HoGdPd8C2 (P6/mmm) | PBE+U | formation energy: -0.23 eV per atom
Sn3SiSe8 (C2/m) | GGA-PBEsol | mean distance from the Sn site to its 6 nearest neighbours: 2.726 Å
rhombohedral In₆BAs₇ (R3m, #160) | PET-MAD-S 1.6+D3(BJ) (machine-learned potential) | volume: 26.0 Å³ per atom
rhombohedral ScInN₂ (R-3m, #166) | GGA-PBEsol | mean electronic relative permittivity: 8.927 | lowest optical phonon at the zone centre (negative if imaginary): 130.1 cm⁻¹